vdW-DF3-opt2 predicts that Sr2SBr2 [R-3m] has an energy of formation of -2.38 eV/atom.

r²SCAN+rVV10 predicts that HgCd₄Te₅ [No. 119] (remark: doubtful: it includes the strain energy of another functional's geometry) has an energy of formation of -0.44 eV/atom.

r²SCAN+SOC predicts that RhV₂C [No. 160] has an energy of formation of -0.56 eV/atom.

LDA predicts that CoYSi [No. 129] (remark: doubtful: it includes the strain energy of another functional's geometry) has an energy of formation of -0.78 eV/atom.

BEEF-vdW gives LuSc5N6 [P-3m1] an energy of formation of -1.86 eV/atom.

PBEsol gives Pb₃Cd₂S₃Se₂ [No. 44] an energy of formation of -0.39 eV/atom.

r²SCAN gives WN [P63mc] an energy of formation of -0.27 eV/atom. Measurements on WN (δ, WC-type, P-6m2) find a formation enthalpy of -24.5 kJ/mol (298 K).

vdW-DF predicts that AgLiZr [No. 129] (remark: doubtful: it includes the strain energy of another functional's geometry) has an energy of formation of -0.03 eV/atom.

rMS-RPBEl gives SnCu₂SiS₄ [No. 121] (remark: doubtful: it includes the strain energy of another functional's geometry) an energy of formation of -0.27 eV/atom.

r²SCAN predicts that TiHfTe₄ [No. 44] has an energy of formation of -0.69 eV/atom.

r²SCAN+D3(BJ) predicts that BiSeCl [No. 160] has an energy of formation of -0.78 eV/atom.

PBEsol predicts that Pb₂GeSi₂ [No. 166] has an energy of formation of 0.27 eV/atom.

PBEsol predicts that In₅N₂As₂Sb [No. 160] has an energy of formation of 0.16 eV/atom.

PBEsol predicts that NbPtGe [P63mc] has an energy of formation of -0.50 eV/atom.

HSE06 predicts that SnAu₂Ba₂SbGe₄ [No. 38] has an energy of formation of -0.46 eV/atom.

vdW-DF3-opt2 predicts that AlAgC₄N₄ [No. 215] has an energy of formation of 0.31 eV/atom.